First-principles data

PBEsol on HSE06 geometries predicts that Mn on Ga's site next to O on N's site in wurtzite GaN in P63mc (charge 0, spin 5/2, about Cs symmetry, nucleus: Ga with 4 N at 1.90 to 1.96 Å, 3.2 Å from the atom with the most spin) (remark: the isotropic part lacks core polarization) has a gallium-69 contact hyperfine constant of 11.6 MHz and a Ga-69 dipolar hyperfine constant A_dip (A∥ = A_iso + 2A_dip) of 0.78 MHz.